Computed values

crystal, space group, system, method, result
CaNi4Ir, "Cmmm, #65", Ir-193 Mossbauer data, r²SCAN, quadrupole splitting (Ir) -2.94 mm/s; field gradient Vzz (Ir) -18.1 ×10²¹ V/m²; field gradient's asymmetry (Ir) 0.58
Y3IrPt2Zn3, P-62m, 193Ir Mössbauer spectrum, r²SCAN, quadrupole splitting (Ir) 0.69 mm/s; field gradient Vzz (Ir) 4.48 ×10²¹ V/m²; field gradient's asymmetry (Ir) 0.00
HfZr2IrAu2Al3, "Amm2, #38", Ir-193 Mossbauer data, r²SCAN, quadrupole splitting (Ir) -2.06 mm/s; field gradient Vzz (Ir) -13.3 ×10²¹ V/m²; field gradient's asymmetry (Ir) 0.06
La4Pt5Au2, P2/m, 197Au Mössbauer spectrum, r²SCAN, quadrupole splitting (Au) 4.40 mm/s; field gradient Vzz (Au) 37.0 ×10²¹ V/m²; field gradient's asymmetry (Au) 0.88
Ag14AuIn, "Amm2, #38", Au-197 Mossbauer data, r²SCAN, quadrupole splitting (Au) -0.50 mm/s; field gradient Vzz (Au) -4.67 ×10²¹ V/m²; field gradient's asymmetry (Au) 0.10
Y5IrS4, "I4/mmm, #139", Ir-193 Mossbauer data, r²SCAN, quadrupole splitting (Ir) 2.08 mm/s; field gradient Vzz (Ir) 13.5 ×10²¹ V/m²; field gradient's asymmetry (Ir) 0.00
Sr2AuZn, "P21/m, #11", Au-197 Mossbauer data, r²SCAN, quadrupole splitting (Au) 1.74 mm/s; field gradient Vzz (Au) 14.3 ×10²¹ V/m²; field gradient's asymmetry (Au) 0.98
Rh2IrTe6, "C2/m, #12", Ir-193 Mossbauer data, r²SCAN, quadrupole splitting (Ir) 1.37 mm/s; field gradient Vzz (Ir) 8.73 ×10²¹ V/m²; field gradient's asymmetry (Ir) 0.35
Ti6Fe5Ir, "Immm, #71", Ir-193 Mossbauer data, r²SCAN, quadrupole splitting (Ir) 0.33 mm/s; field gradient Vzz (Ir) 2.05 ×10²¹ V/m²; field gradient's asymmetry (Ir) 0.60
AuAl5Te8, P-42m, 197Au Mössbauer spectrum, r2SCAN+rVV10, quadrupole splitting (Au) -0.29 mm/s; field gradient Vzz (Au) -2.77 ×10²¹ V/m²; field gradient's asymmetry (Au) 0.00
6H-perovskite Ba3LaIr2O9, -, Ir-193 Mossbauer data, r²SCAN, quadrupole splitting (Ir) 4.82 mm/s; field gradient Vzz (Ir) 31.2 ×10²¹ V/m²; field gradient's asymmetry (Ir) 0.12
Mg13Au2, P-1, 197Au Mössbauer spectrum, r²SCAN, quadrupole splitting (Au) -0.65 mm/s; field gradient Vzz (Au) -5.63 ×10²¹ V/m²; field gradient's asymmetry (Au) 0.70
Ca2IrCu3Sn4, "P-4m2, #115", Ir-193 Mossbauer data, r²SCAN, quadrupole splitting (Ir) -0.97 mm/s; field gradient Vzz (Ir) -6.30 ×10²¹ V/m²; field gradient's asymmetry (Ir) 0.00
Ti3NiIr2Zn2Al, "Amm2, #38", Ir-193 Mossbauer data, r²SCAN, quadrupole splitting (Ir) 1.42 mm/s; field gradient Vzz (Ir) 9.12 ×10²¹ V/m²; field gradient's asymmetry (Ir) 0.22
CuPdIrS4, "Imma, #74", Ir-193 Mossbauer data, r²SCAN, quadrupole splitting (Ir) -1.73 mm/s; field gradient Vzz (Ir) -11.2 ×10²¹ V/m²; field gradient's asymmetry (Ir) 0.13
Ba2IrAuGe, "P4/nmm, #129", Au-197 Mossbauer data, r²SCAN, quadrupole splitting (Au) -2.60 mm/s; field gradient Vzz (Au) -24.5 ×10²¹ V/m²; field gradient's asymmetry (Au) 0.00
Rh4AuZnGa2, P4/mmm, 197Au Mössbauer spectrum, r²SCAN, quadrupole splitting (Au) -0.15 mm/s; field gradient Vzz (Au) -1.45 ×10²¹ V/m²; field gradient's asymmetry (Au) 0.00
Ca2Rh3Ir2B4, Fmmm, 193Ir Mössbauer spectrum, r²SCAN, quadrupole splitting (Ir) 4.70 mm/s; field gradient Vzz (Ir) 29.9 ×10²¹ V/m²; field gradient's asymmetry (Ir) 0.34
ScZrAuIn, P4mm, 197Au Mössbauer spectrum, r²SCAN, quadrupole splitting (Au) -1.90 mm/s; field gradient Vzz (Au) -17.9 ×10²¹ V/m²; field gradient's asymmetry (Au) 0.00
Cu3AuZn3, "P-1, #2", Au-197 Mossbauer data, r²SCAN, quadrupole splitting (Au) 0.36 mm/s; field gradient Vzz (Au) 3.06 ×10²¹ V/m²; field gradient's asymmetry (Au) 0.85
IrNb3Te6, P6322, 193Ir Mössbauer spectrum, r²SCAN, quadrupole splitting (Ir) -0.96 mm/s; field gradient Vzz (Ir) -6.22 ×10²¹ V/m²; field gradient's asymmetry (Ir) 0.00
SrYIr4, "F-43m, #216", Ir-193 Mossbauer data, r²SCAN, quadrupole splitting (Ir) -3.25 mm/s; field gradient Vzz (Ir) -21.1 ×10²¹ V/m²; field gradient's asymmetry (Ir) 0.00
IrAuB, Fddd, 197Au Mössbauer spectrum, r²SCAN, quadrupole splitting (Au) 2.27 mm/s; field gradient Vzz (Au) 20.2 ×10²¹ V/m²; field gradient's asymmetry (Au) 0.61
NdIrGe2, "Immm, #71", Ir-193 Mossbauer data, r²SCAN, quadrupole splitting (Ir) -2.77 mm/s; field gradient Vzz (Ir) -16.1 ×10²¹ V/m²; field gradient's asymmetry (Ir) 0.85